First-principles data

r²SCAN+rVV10 run on Mg₂SiO₄ (#164), Bi dopant on a Mg site (site 2 of 2), 1 in every 12 substituted finished: net spin magnetic moment per cell = 1 Bohr magnetons, highest spin moment of any atom = 0.193 Bohr magnetons
WC run on RuWNbTa (#216), (110)-oriented surface, slab thickness = 6.7 Å (remark: doubtful: it includes the strain energy of another functional's geometry) finished: specific surface energy = 3.2 J/m^2
PBEsol run on TlMgO₆I (#149), (112̄0)-oriented surface, slab thickness = 7.8 Å finished: specific surface energy = 1.2 J/m^2
r2SCAN run on AlGaMnO₄ (#63), neutral Al vacancy, supercell size: 28 atoms (remark: not the ground state) finished: net spin magnetic moment per cell = 17 Bohr magnetons, highest spin moment of any atom = 3.841 Bohr magnetons
LDA run on ordered AlP₀.₆As₀.₄ (#5), (100)-oriented surface, slab thickness = 17.6 Å finished: electron affinity = 4.8 eV
HSE06 run on GaAlAs2 (P3m1) finished: calculated max. energy gap near EF = 1.706 eV, calculated HOMO-LUMO gap = 1.706 eV
PBEsol run on SnInRh₂, (100)-oriented film, ~9 Å slab cut parallel to {110} of the cubic parent structure, with Ga occupying the outermost In sites finished: work function φ = 4.7 eV
r2SCAN run on Al₆Cu₂Mo₃Nb (#156) finished: crystal density = 6.511 g/cm3, average nearest-neighbor distance ⟨dNN⟩ = 2.559 Å, length of lattice vector a = 5.051 Å, lattice constant c = 7.731 Å, mean Nb–neighbor distance (16 nearest neighbors) = 2.937 Å, mean Mo–neighbor distance (16 nearest neighbors) = 2.927 Å